DFT (r2SCAN) run on TiCrO4 in Pmn21, +1.5% shear strain between [010] and [001] finished: calculated Eg = 0.00 eV
MACE-MPA-0 (machine-learned potential) run on In₂GaP₃ in Cc finished: Voigt–Reuss–Hill shear modulus = 32.92 GPa, E_Hill = 85.70 GPa, Γ-point frequency of the computational cell's topmost phonon branch = 334.0 1/cm, energy per atom referenced to the Imm2 atomic arrangement = -1.364 meV per atom
DFT (r2SCAN) run on Ba₃Al₂Si₂ in Immm, (100) plane strained biaxially by -3% finished: largest Ba–ligand distance in the first coordination shell = 3.593 angstrom, out-of-plane strain ε⊥ for the (100) orientation = 1.151 %
vdW-DF-cx run on SrMgGe in F-43m finished: B0 = 36 GPa
GFN1-xTB (tight binding) run on In₃P₂As in P3m1, (0001) plane strained biaxially by +1.5% (remark: without LO-TO splitting) finished: highest Γ-point phonon frequency = 333 1/cm
DFT (LDA) run on SnSi₂ in Fm-3m (remark: doubtful: it includes the strain energy of another functional's geometry) finished: total-energy difference E − E_Imm2 = 588.6 meV per atom
DFT (r2SCAN) run on Sc₄In₃YN₈ in Pm finished: mass per unit volume = 6.103 g cm⁻³, nearest-neighbor distance averaged over all atoms = 2.279 angstrom, a-axis length = 5.673 angstrom, b-axis lattice constant = 3.279 angstrom, cell length c = 10.77 angstrom, lattice angle β of the conventional cell = 99.99 deg
PBE+U run on Co3InFeO6 in Cm finished: maximum local spin moment = 4.200 Bohr magnetons
r2SCAN+rVV10 run on TiIn3O6 in R3 (remark: doubtful: it includes the strain energy of another functional's geometry) finished: ΔEf = -2.20 eV atom⁻¹
DFT-PBEsol run on ordered Mg₀.₄Zn₀.₆O in Imm2, (010) plane strained biaxially by -1.5% finished: calculated Eg = 1.35 eV [experiment: Mg0.4Zn0.6O (alloy, wurtzite, P63mc): optical gap = 4.35 eV (film, 298 K, approximate, excitonic absorption edge, barrier layers, optical transmittance)]
DFT-PBEsol run on BePr₃PSe₄ in P-43m finished: density of states at the Fermi level = 3.028 states/eV per atom, spin polarisation of the electronic states near the Fermi level = 100 %, maximum local spin moment = 1.945 Bohr magnetons
DFT-PBE run on Pt₅InAs in P4/mmm, (100) plane strained biaxially by +3% finished: average DOS within approximately ±0.2 eV of the Fermi level = 0.252 states/eV per atom, E(ε) − E(0) = 15.85 meV per atom, mean biaxial stress (tension positive) = 4.461 GPa